Cu2Ag3CdMg2 (C222, no. 21); PBEsol; N(E) within ~0.4 eV of E_F 0.292 states/eV per atom; MgAg2Cu–MgCd2Cu mixing energy (I4/mmm endmembers as reference) -12.13 meV/atom